Calculated properties

| Formula | Space group | Case | Functional | Result |
|---|---|---|---|---|
| BiGaO3 | Pcca, orthorhombic | uniaxially strained by +2.4% along [001], zero transverse strain | r²SCAN | mean distance to the nearest neighbour 1.923 Å; shortest distance from Ga to its first shell of neighbours 1.856 Å; longest distance from Ga to its first shell of neighbours 1.872 Å |
| ZnO | F-43m, cubic | applied [001]–[110] shear of +2.25% | r²SCAN | mean distance to the nearest neighbour 1.976 Å; shortest distance from Zn to its first shell of neighbours 1.976 Å; longest distance from Zn to its first shell of neighbours 1.977 Å |
| CaLa2ZrO6 | R3, rhombohedral | in the unit cell of SrLa2ZrO6 | GGA-PBEsol | mean distance to the nearest neighbour 2.210 Å; mean distance from the Ca site to its 6 nearest neighbours 2.402 Å |
| AuAsO4 | C2/c | on the lattice of AuPO4 | r²SCAN | mean distance to the nearest neighbour 1.744 Å |
| ZnAlB4 | P6/mmm, hexagonal | in the unit cell of MgAlB4 | r²SCAN | mean distance to the nearest neighbour 1.975 Å; mean distance from the Zn site to its 12 nearest neighbours 2.492 Å |
| SiH3I | Pmn2_1, orthorhombic | in the unit cell of SiH3Br | HSE06+D3 | mean distance to the nearest neighbour 1.668 Å; mean distance from the I site to its first shell of neighbours 2.436 Å |
| ordered Hg0.8Cd0.2Se0.8Te0.2 | Imm2, orthorhombic | in the unit cell of Hg4ZnSe4Te | r²SCAN | mean distance to the nearest neighbour 2.654 Å; mean distance from the Cd site to its 4 nearest neighbours 2.699 Å |
| HgB2C8N8 | P-3m1, trigonal | +3% equibiaxial strain in (0001), other strain components zero | HSE06+D3 | mean distance to the nearest neighbour 1.262 Å; shortest distance from N to its first shell of neighbours 1.150 Å; longest distance from N to its first shell of neighbours 1.153 Å |
| CaNi2Si | Pmmn, orthorhombic | in the unit cell of BaNi2Si | r²SCAN | mean distance to the nearest neighbour 2.495 Å; mean distance from the Ca site to its 14 nearest neighbours 3.410 Å |
| AuSbSe2 | R-3m, rhombohedral | in the unit cell of AuIrSe2 | HSE | mean distance to the nearest neighbour 2.311 Å; mean distance from the Sb site to its 6 nearest neighbours 2.591 Å |
| CaZnGa2Al | I-4m2, tetragonal | +3% equibiaxial strain in (001), other strain components zero | r²SCAN | mean distance to the nearest neighbour 2.702 Å; shortest distance from Zn to its first shell of neighbours 2.621 Å; longest distance from Zn to its first shell of neighbours 2.621 Å |
| MgSc2SeSTe2 | P1, triclinic | in the unit cell of MgIn2SeSTe2 | r²SCAN | mean distance to the nearest neighbour 2.558 Å; mean distance from the Sc site to its 4 nearest neighbours 2.640 Å |
| ordered K0.5Na0.5ZnAs | P-3m1, trigonal | in the unit cell of KNaZn2P2 | r²SCAN | mean distance to the nearest neighbour 2.641 Å; mean distance from the As site to its 3 nearest neighbours 2.329 Å |
| Ba2Sr2Ag | P4/mmm | on the lattice of Ba2Sr2Cu | r²SCAN | mean distance to the nearest neighbour 3.409 Å; mean distance from the Ag site to its 6 nearest neighbours 3.158 Å |
| ZnMoPt6 | P4/mmm, tetragonal | in the unit cell of MgMoPt6 | r²SCAN | mean distance to the nearest neighbour 2.762 Å; mean distance from the Zn site to its 12 nearest neighbours 2.798 Å |
| SrCaAuSb | F-43m, cubic | uniaxially strained by +1.5% along [100], zero transverse strain | HSE | mean distance to the nearest neighbour 3.335 Å; shortest distance from Sb to its first shell of neighbours 3.340 Å; longest distance from Sb to its first shell of neighbours 3.375 Å |
| CsAlSbH | R3m, rhombohedral | in the unit cell of RbAlSbH | r²SCAN | mean distance to the nearest neighbour 2.209 Å; mean distance from the Cs site to its 3 nearest neighbours 2.877 Å |
| cinnabar (HgS) | P3221 | +1.6% biaxial strain in the (11-20) plane, other dimensions held | r2SCAN+D3(BJ) | mean distance to the nearest neighbour 2.375 Å; shortest distance from S to its first shell of neighbours 2.375 Å; longest distance from S to its first shell of neighbours 2.376 Å |
| NiCu2 | Cmcm, orthorhombic | in the unit cell of TiCu2 | r²SCAN | mean distance to the nearest neighbour 2.569 Å; mean distance from the Ni site to its 12 nearest neighbours 2.636 Å |
| KNbO3 | Amm2 | +1.6% biaxial strain in the (010) plane, other dimensions held | r²SCAN | mean distance to the nearest neighbour 2.082 Å; shortest distance from O to its first shell of neighbours 1.865 Å; longest distance from O to its first shell of neighbours 2.026 Å |
| HfZr3CN2 | Imm2, orthorhombic | in the unit cell of HfNb3CN2 | r²SCAN | mean distance to the nearest neighbour 2.165 Å; mean distance from the Zr site to its first shell of neighbours 2.215 Å |
| P2Te5 | C2/m | on the lattice of As2Te5 | r2SCAN+D3(BJ) | mean distance to the nearest neighbour 2.627 Å; mean distance from the P site to its 3 nearest neighbours 2.581 Å |
| BaLa2SnO6 | R3, rhombohedral | in the unit cell of SrLa2SnO6 | HSE | mean distance to the nearest neighbour 2.163 Å; mean distance from the Ba site to its 6 nearest neighbours 2.609 Å |
| ordered Sn0.5Si0.5O2 | Cmmm, orthorhombic | applied [001]–[010] shear of +1.5% | r²SCAN | mean distance to the nearest neighbour 1.830 Å; shortest distance from Si to its first shell of neighbours 1.753 Å; longest distance from Si to its first shell of neighbours 1.878 Å |
| ordered Sc0.875Ga0.125N | Cmmm, orthorhombic | in the unit cell of Sc7InN8 | r²SCAN | mean distance to the nearest neighbour 2.252 Å; mean distance from the Ga site to its 6 nearest neighbours 2.251 Å |
| ordered Ga0.6Al0.4As0.2Sb0.8 | Imm2, orthorhombic | uniaxially strained by +1.5% along [010], zero transverse strain | HSE | mean distance to the nearest neighbour 2.620 Å; shortest distance from As to its first shell of neighbours 2.529 Å; longest distance from As to its first shell of neighbours 2.562 Å |
| CaSc2ZrO6 | R3, rhombohedral | applied [11-20]–[0001] shear of +1.2% | r²SCAN | mean distance to the nearest neighbour 2.081 Å; shortest distance from O to its first shell of neighbours 2.035 Å; longest distance from O to its first shell of neighbours 2.482 Å |
| ScAg5Si | P4/mmm, tetragonal | in the unit cell of ScPt5Si | r²SCAN | mean distance to the nearest neighbour 2.560 Å; mean distance from the Ag site to its first shell of neighbours 2.679 Å |
| ordered Sr0.5Ca0.5O | I4_1/amd, tetragonal | uniaxially strained by +3% along [110], zero transverse strain | r²SCAN | mean distance to the nearest neighbour 2.423 Å; shortest distance from Sr to its first shell of neighbours 2.540 Å; longest distance from Sr to its first shell of neighbours 2.579 Å |
| Lu2O2S | P6_3/mmc, hexagonal | in the unit cell of Sc2O2S | r²SCAN | mean distance to the nearest neighbour 2.235 Å; mean distance from the Lu site to its 4 nearest neighbours 2.143 Å |
| WAs2 | P6_422, hexagonal | in the unit cell of TaAs2 | GGA-PBEsol | mean distance to the nearest neighbour 2.775 Å; mean distance from the W site to its 10 nearest neighbours 2.793 Å |
| OsSi4P4 | P1, triclinic | uniaxially strained by +3% along [010], zero transverse strain | r²SCAN | mean distance to the nearest neighbour 2.291 Å; shortest distance from P to its first shell of neighbours 2.249 Å; longest distance from P to its first shell of neighbours 2.507 Å |